Simulation summary

crystal & space group & system & method & remark & result \\
\hline
SrCaSn2Te4 & #10 & gallium substitutional on tin (site 1 of 2), 1 of 8 replaced & HSE06 & doubtful: it includes the strain energy of another functional's geometry & substitutional energy 0.80 eV \\
TiCrC2 & #194 & - & LAK & - & D(E) averaged from about 0.4 eV below to about 0.4 eV above E_F 0.201 states/eV per atom \\
Ti4GeN3 & #194 & carbon substitutional on nitrogen (site 1 of 2), C doping level: 5.56% & r2SCAN & - & D(E) averaged from about 0.4 eV below to about 0.4 eV above E_F 0.433 states/eV per atom \\
Sc4Ni5Zn & P4/mmm & - & PBEsol & - & D(E) averaged from about 0.2 eV below to about 0.2 eV above E_F 0.594 states/eV per atom; G_Hill 51.45 GPa; aggregate Young's modulus Y (VRH) 135.8 GPa; C11 173.1 GPa; C12 108.7 GPa; C13 91.48 GPa \\
MnAl & Pm-3m & (110) surface, 6.2 Å film & r2SCAN+rVV10 & - & electron work function 4.64 eV \\
Ba2ZnReO6 & #225 & neutral missing oxygen atom, 40-atom supercell, referenced to the pure elements & MACE-MPA-0 (machine-learned potential) & - & energy of formation 4.66 eV \\
V3Cr & #123 & iron substitutional on chromium, 1 of 8 replaced & HISS & - & D(E) averaged from about 0.4 eV below to about 0.4 eV above E_F 0.788 states/eV per atom \\
YMnNiGe2 & I-4m2 & (100) surface, 6.0 Å film & SevenNet-0 (machine-learned potential) & - & surface energy σ 1.23 J/m² \\
Li2IrCl6 & R-3 & sheet, 2 layers & r2SCAN+rVV10 & - & electron work function 7.16 eV \\
ZnVO3 & P-1 & (001) surface, 5.0 Å film & MS1 & - & E_vac − E_CBM 4.08 eV \\
Nb2WCrC2 & P4mm & - & HSE06 & - & D(E) averaged from about 0.2 eV below to about 0.2 eV above E_F 0.447 states/eV per atom \\
CrAg3Se4 & P-43m & Cd substituting for Ag, 16.7% Cd & HSE06 & - & total spin magnetic moment of the cell 3.212 Bohr magnetons; largest local spin magnetic moment μ_spin 2.700 Bohr magnetons \\